| formula | space group | functional | magnetic moment per atom [Bohr magnetons per atom] |
|---|---|---|---|
| MnGeF4 | Pmn21 | r2SCAN+U | 0.00 |
| ZnNiF$_4$ | Cmmm, orthorhombic | r2SCAN+U | 0.00 |